Computed values

[r2SCAN] K2PdH2 (Fdd2, orthorhombic): calculated smallest direct gap = 1.89 eV
[HSE06] Li2SbAsTe4 (Cm, monoclinic): calculated band-gap energy = 0.98 eV